Computed values

amorphous Zr0.6Hf0.4O2 on monolayer MoS2 by dielectric-dependent PBE0 (remark: a learned potential made the glass; this method failed its lab check) => calculated E_g,ins 5.633 eV
a-ZrO₂ with a crystalline W₃Zr overlayer, with 2 O/nm² at the interface by r2SCAN meta-GGA (remark: a learned potential made the glass) => work function of the metal surface exposed by separating the interface 4.229 eV, unrelaxed W_sep 4.052 J m-2